Calculated properties

Q: What does r2SCAN give for MoPt2Ge2Si (Pmc21)?
A: The average Bader charge of Mo is 0.47 e, the average Bader charge of Pt is -0.84 e, the average Bader charge of Ge is 0.39 e and the average Bader charge of Si is 0.45 e.

Task: estimate the r2SCAN result for Ir3Si4 (Pnma).
Answer: average Bader charge of Ir -1.76 e and average Bader charge of Si 1.32 e

Task: estimate the r2SCAN result for PdNi5Te8 (F-43m).
Answer: average Bader charge of Ni 0.10 e, average Bader charge of Pd -0.27 e and average Bader charge of Te -0.03 e

Q: What does r2SCAN give for Sr2CN2BrCl (Cm)?
A: The average Bader charge of Sr is 1.63 e, the average Bader charge of C is 1.72 e, the average Bader charge of N is -1.67 e, the average Bader charge of Br is -0.79 e and the average Bader charge of Cl is -0.84 e.

Q: What does r2SCAN give for ordered Zr0.5Ti0.5Fe2 (F-43m)?
A: The average Bader charge of Zr is 1.37 e, the average Bader charge of Ti is 1.21 e and the average Bader charge of Fe is -0.65 e.

Q: What does r2SCAN give for LaSi10 (P63/mmc)?
A: The average Bader charge of La is 1.53 e and the average Bader charge of Si is -0.15 e.

Q: What does r2SCAN give for ordered Cs1.5Na0.5BeH4 (P-3m1)?
A: The average Bader charge of Cs is 0.80 e, the average Bader charge of Na is 0.85 e, the average Bader charge of Be is 1.62 e and the average Bader charge of H is -0.81 e.

Task: estimate the r2SCAN+U result for PuLa3K4O8 (R-3m).
Answer: average Bader charge of K 0.81 e, average Bader charge of La 2.03 e, average Bader charge of Pu 2.02 e and average Bader charge of O -1.42 e

Q: What does r2SCAN give for AlAcNa2H8 (P2/m)?
A: The average Bader charge of Na is 0.84 e, the average Bader charge of Ac is 2.03 e, the average Bader charge of Al is 2.33 e and the average Bader charge of H is -0.76 e.

Q: What does r2SCAN give for Ta5Mn (P4/mmm)?
A: The average Bader charge of Ta is 0.13 e and the average Bader charge of Mn is -0.67 e.

Q: What does r2SCAN+rVV10 give for MnCe3Na4Se8 (R-3m)?
A: The average Bader charge of Na is 0.86 e, the average Bader charge of Ce is 1.84 e, the average Bader charge of Mn is 1.22 e and the average Bader charge of Se is -1.27 e.

Q: What does r2SCAN+U give for YFe3B4O12 (P3121)?
A: The average Bader charge of Y is 2.33 e, the average Bader charge of Fe is 2.02 e, the average Bader charge of B is 2.42 e and the average Bader charge of O is -1.51 e.

Q: What does r2SCAN give for CaRb4F6 (R-3c)?
A: The average Bader charge of Rb is 0.89 e, the average Bader charge of Ca is 1.63 e and the average Bader charge of F is -0.87 e.

Task: estimate the r2SCAN result for InNi2Zr2 (P4/mbm).
Answer: average Bader charge of Zr 1.50 e, average Bader charge of Ni -1.26 e and average Bader charge of In -0.48 e

Task: estimate the r2SCAN+rVV10 result for CeLi2I8 (C2/m).
Answer: average Bader charge of Li 0.89 e, average Bader charge of Ce 1.86 e and average Bader charge of I -0.46 e

Q: What does r2SCAN+rVV10 give for CH5N5O6PbS (P-1)?
A: The average Bader charge of Pb is 1.38 e, the average Bader charge of C is 1.01 e, the average Bader charge of N is -0.24 e, the average Bader charge of H is 0.48 e, the average Bader charge of S is -0.12 e and the average Bader charge of O is -0.58 e.

Q: What does r2SCAN+rVV10 give for Sn3BaS4 (Pm)?
A: The average Bader charge of Ba is 1.44 e, the average Bader charge of Sn is 0.98 e and the average Bader charge of S is -1.09 e.

Q: What does r2SCAN give for GaPtMn2 (P4/mmm)?
A: The average Bader charge of Mn is 0.68 e, the average Bader charge of Pt is -1.44 e and the average Bader charge of Ga is 0.09 e.

Task: estimate the r2SCAN result for Zn5Ho (P63/mmc).
Answer: average Bader charge of Ho 1.52 e and average Bader charge of Zn -0.30 e

Q: What does r2SCAN give for Ta4GdO12 (Pm)?
A: The average Bader charge of Gd is 2.20 e, the average Bader charge of Ta is 3.07 e and the average Bader charge of O is -1.21 e.

Task: estimate the r2SCAN+rVV10 result for CdCeFrTe3 (Cmcm).
Answer: average Bader charge of Fr 0.79 e, average Bader charge of Ce 1.71 e, average Bader charge of Cd 0.48 e and average Bader charge of Te -0.99 e

Task: estimate the r2SCAN result for Mo3Ti2Si4 (P21/c).
Answer: average Bader charge of Ti 1.36 e, average Bader charge of Mo 0.12 e and average Bader charge of Si -0.77 e

Task: estimate the r2SCAN result for InAg4Y5 (P4/mmm).
Answer: average Bader charge of Y 1.57 e, average Bader charge of Ag -1.59 e and average Bader charge of In -1.47 e

Task: estimate the r2SCAN result for UCo4Sn (F-43m).
Answer: average Bader charge of U 1.15 e, average Bader charge of Co -0.28 e and average Bader charge of Sn -0.01 e

Task: estimate the r2SCAN+rVV10 result for K2BePo2 (Ibam).
Answer: average Bader charge of K 0.78 e, average Bader charge of Be 1.44 e and average Bader charge of Po -1.50 e

Q: What does r2SCAN give for AlRu10Nb5B4 (P4/m)?
A: The average Bader charge of Nb is 1.35 e, the average Bader charge of Ru is -0.76 e, the average Bader charge of Al is 1.95 e and the average Bader charge of B is -0.27 e.

Q: What does r2SCAN+rVV10 give for C8H11NO2S (P-1)?
A: The average Bader charge of C is 0.00 e, the average Bader charge of H is 0.10 e, the average Bader charge of O is -1.40 e, the average Bader charge of N is -1.46 e and the average Bader charge of S is 3.16 e.

Task: estimate the r2SCAN+rVV10 result for Si5H8Cl4 (I-4).
Answer: average Bader charge of Si 1.68 e, average Bader charge of H -0.66 e and average Bader charge of Cl -0.78 e

Q: What does r2SCAN give for AgCuSc (P4/mmm)?
A: The average Bader charge of Sc is 1.56 e, the average Bader charge of Cu is -0.67 e and the average Bader charge of Ag is -0.89 e.

Q: What does r2SCAN+U give for Ti4MnNiZnMgO12 (P1)?
A: The average Bader charge of Mg is 1.77 e, the average Bader charge of Zn is 1.39 e, the average Bader charge of Ni is 1.36 e, the average Bader charge of Mn is 1.58 e, the average Bader charge of Ti is 2.35 e and the average Bader charge of O is -1.29 e.

Task: estimate the r2SCAN result for Rh3TiLa2As4 (P-4m2).
Answer: average Bader charge of La 1.57 e, average Bader charge of Ti 1.33 e, average Bader charge of Rh -0.64 e and average Bader charge of As -0.64 e

Task: estimate the r2SCAN+rVV10 result for MoO3-II.
Answer: average Bader charge of Mo 2.81 e and average Bader charge of O -0.94 e